Compound	Symmetry	Functional	Total magnetic moment per atom [Bohr magnetons per atom]
monoclinic K2Co3V2O10H2	C2/m	r2SCAN+U	0.00
Gd3TaO7	C2221	r2SCAN	0.00
triclinic CrLa6Ge2S14	P1	r2SCAN	0.00
monoclinic Mn2SiP4O14	C2/c	r2SCAN+U	0.00
tetragonal AlFeCa2AsO3	P4/nmm	r2SCAN	0.00
tetragonal PtEu2BaO5	P-4b2	r2SCAN	1.33
Cu(IO3)2	P21	r2SCAN	0.00
orthorhombic VP2O7	Fdd2	r2SCAN+U	0.00
hexagonal MoCrSe2S2	P-6m2	r2SCAN+rVV10	0.00
tetragonal RuMg2O4	P4122	r2SCAN	0.00
AgCrZrSe4	Imma	r2SCAN	0.00
triclinic Ag3SbF12	P-1	r2SCAN	0.00